Computed values

Q: What does r²SCAN+rVV10 on rev-vdW-DF2 geometries give for an ordered monolayer of the alcohol C10H5F17O (R-OH → RO* + H*, R = 1H,1H,2H,2H-perfluorodecyl, H* on a surface anion) on adsorbate-free monoclinic HfO2(001) surface (remark: this kind of calculation missed its lab check; at one density or more, the reference surface relaxed to a lower form)?
A: The packing density with the lowest energy per molecule among 1.9, 2.53 and 3.79 is 1.90 molecules/nm².

Q: What does rev-vdW-DF2 give for an ordered monolayer of the sulfonic acid C12H26O3S (R-SO3H → RSO3* + H*, R = dodecyl, H* on a surface anion) on uncoated MgO(100) substrate (remark: this kind of calculation missed its lab check)?
A: The packing density with the lowest energy per molecule among 3.25, 3.79 and 4.55 is 4.55 molecules/nm².

Q: What does optB88-vdW on rev-vdW-DF2 geometries give for an ordered monolayer of the phosphonic acid C6H2F5O3P (R-PO(OH)2 → RPO3H* + H*, R = pentafluorophenyl, H* on a surface anion) on adsorbate-free monoclinic WO3(001) surface (remark: this kind of calculation missed its lab check; at one density or more, protons moved, so the layer isn't quite the equation's product)?
A: The packing density with the lower energy per molecule (1.84 vs. 3.69) is 3.69 molecules/nm².

Task: estimate the rev-vdW-DF2 result for an ordered monolayer of the phosphonic acid C6H7O3P (R-PO(OH)2 → RPO3* + H2, R = phenyl) on clean Rh(111) (remark: this kind of calculation missed its lab check).
Answer: packing density with the lowest energy per molecule among 3.22, 4.02 and 4.6 4.02 molecules/nm²

Q: What does optB88-vdW on rev-vdW-DF2 geometries give for an ordered monolayer of the amine C12H27N (R-NH2 → RNH2*, R = dodecyl) on uncoated RuO2(110) substrate (remark: this kind of calculation missed its lab check; r2SCAN+rVV10's magnetism here may be an artefact; at one density or more, not every molecule is bonded to the surface; at one density or more, without spin, though the layer may be magnetic)?
A: The packing density with the lowest energy per molecule among 2.55, 3.4 and 5.1 is 2.55 molecules/nm².

Task: estimate the r²SCAN+rVV10 on rev-vdW-DF2 geometries result for an ordered monolayer of the carboxylic acid C12H24O3 (R-COOH → RCOO* + H*, R = 11-hydroxyundecyl, H* on a surface anion) on bare rutile SnO2(110) (remark: this kind of calculation missed its lab check; sensitive to the slab's thickness; at one density or more, not every molecule is bonded to the surface; at one density or more, protons moved, so the layer isn't quite the equation's product).
Answer: packing density with the lowest energy per molecule among 2.33, 3.11 and 4.66 2.33 molecules/nm²

Task: estimate the optB88-vdW on rev-vdW-DF2 geometries result for an ordered monolayer of the thiol C18H38S (R-SH → RS* + ½ H2, R = octadecyl) on bare RuAl(110) (remark: this kind of calculation missed its lab check; r2SCAN+rVV10's magnetism here may be an artefact).
Answer: packing density with the lowest energy per molecule among 3.19, 3.99 and 5.32 3.99 molecules/nm²

Q: What does rev-vdW-DF2 give for an ordered monolayer of the thiol C4H10S (R-SH → RS* + H*, R = butyl, H* on a surface anion) on uncoated GaN(10-10) substrate (remark: this kind of calculation missed its lab check)?
A: The packing density with the lowest energy per molecule among 2.43, 3.04 and 4.06 is 3.04 molecules/nm².

Q: What does r²SCAN+rVV10 on rev-vdW-DF2 geometries give for an ordered monolayer of the phosphonic acid C6H7O3P (R-PO(OH)2 → RPO3H* + H*, R = phenyl, H* on a surface anion) on clean wz-ZnO(10-10) surface (remark: this kind of calculation missed its lab check; at one density or more, protons moved, so the layer isn't quite the equation's product)?
A: The packing density with the lowest energy per molecule among 2.39, 2.98 and 3.98 is 2.39 molecules/nm².

Task: estimate the BEEF-vdW on rev-vdW-DF2 geometries result for an ordered monolayer of the phosphonic acid C6H7O3P (R-PO(OH)2 → RPO3H* + ½ H2, R = phenyl) on clean Ag(111) (remark: this kind of calculation missed its lab check).
Answer: packing density with the lowest energy per molecule among 3.47, 3.97 and 4.63 3.97 molecules/nm²

Task: estimate the rev-vdW-DF2 result for an ordered monolayer of the amine C18H39N (R-NH2 → RNH2*, R = octadecyl) on bare Re(0001) (remark: this kind of calculation missed its lab check).
Answer: packing density with the lowest energy per molecule among 3.81, 4.36 and 5.08 3.81 molecules/nm²

Task: estimate the optB88-vdW on rev-vdW-DF2 geometries result for an ordered monolayer of the thiol C6H6S (R-SH → RS* + ½ H2, R = phenyl) on clean Pd(111) (remark: this kind of calculation missed its lab check; r2SCAN+rVV10's magnetism here may be an artefact).
Answer: packing density with the lowest energy per molecule among 3.81, 4.36 and 5.09 3.81 molecules/nm²

Task: estimate the r²SCAN+rVV10 on rev-vdW-DF2 geometries result for an ordered monolayer of the amine C10H6F17N (R-NH2 → RNH2*, R = 1H,1H,2H,2H-perfluorodecyl) on clean Co(0001) (remark: this kind of calculation missed its lab check).
Answer: packing density with the lowest energy per molecule among 2.72, 3.17 and 3.81 3.17 molecules/nm²

Q: What does r²SCAN+rVV10 on rev-vdW-DF2 geometries give for an ordered monolayer of the alcohol C18H38O (R-OH → RO* + ½ H2, R = octadecyl) on clean Pt(111) (remark: this kind of calculation missed its lab check)?
A: The packing density with the lowest energy per molecule among 3.75, 4.28 and 5 is 3.75 molecules/nm².

Task: estimate the optB88-vdW on rev-vdW-DF2 geometries result for an ordered monolayer of the thiol C6H6S (R-SH → RS* + ½ H2, R = phenyl) on clean Cu(110) (remark: this kind of calculation missed its lab check; without the metal adatoms that real thiolates bind; at one density or more, a ring has leant over, and binds through its carbons).
Answer: packing density with the lowest energy per molecule among 3.19, 3.72 and 4.46 3.19 molecules/nm²

Task: estimate the BEEF-vdW on rev-vdW-DF2 geometries result for an ordered monolayer of the sulfonic acid C18H38O3S (R-SO3H → RSO3* + H*, R = octadecyl, H* on a surface anion) on bare (010) facet of the β polymorph of Ga2O3 (remark: this kind of calculation missed its lab check).
Answer: packing density with the lowest energy per molecule among 1.46, 2.91 and 4.37 1.46 molecules/nm²